Simulation summary

Task: estimate the r²SCAN+SOC result for an As dopant on a P site (site 4 of 4) in P4RuSi4 in P1, #1 (1/24 substitution) (remark: doubtful: it includes the strain energy of another functional's geometry).
Answer: substitution energy E_sub 0.5 eV

Task: estimate the SevenNet-l3i5 (machine-learned potential) result for a Co dopant on a Rh site in intermetallic Hf2Ti3Rh in R-3m, #166 (1/4 substitution).
Answer: substitution energy E_sub 1.0 eV